DFT results

When the reaction Cu(acac)2(g) + 4 AlH3(N(CH3)3)(g) → CuAl2(s) + 2 AlH2(acac)(g) + 4 N(CH3)3(g) + 4 H2(g) (acac: acetylacetonate) is calculated with ωB97M(2) with measured sublimation enthalpies and rev-vdW-DF2's formation energy of the solid (remark: the same calculation in ωB97M-V missed its lab check), the reaction enthalpy ΔH at T = 298 K is -3.35 eV.
When the reaction Co(EtCp)2(g) + 4 SiH3Cl(g) → CoSi2(s) + 2 cyclo[C(CHCH3)CHCHCHCH](g) + 2 SiCl2(g) + 7 H2(g) is calculated with ωB97M(2) with measured sublimation enthalpies and rev-vdW-DF2's formation energy of the solid (remark: the same calculation in ωB97M-V missed its lab check), the reaction enthalpy ΔH at T = 298 K is 4.48 eV.
When the reaction 1/2 [RhCl(CO)2]2(g) + 1/10 Si2H6(g) → Rh(s) + 1/5 SiCl2(g) + 2 CO(g) + 3/5 HCl(g) is calculated with ωB97M-V with measured sublimation enthalpies (remark: this method missed its lab check), the reaction enthalpy ΔH at T = 298 K is 0.47 eV.
We ran ωB97M-V with measured sublimation enthalpies and rev-vdW-DF2's formation energy of the solid on the net deposition reaction TiI4 (g) + 4 SiH2I2 (g) -> TiSi2 (s) + 2 SiI2 (g) + 8 HI (g) (remark: this method missed its lab check) and found that its reaction enthalpy ΔH at T = 298 K is 6.44 eV.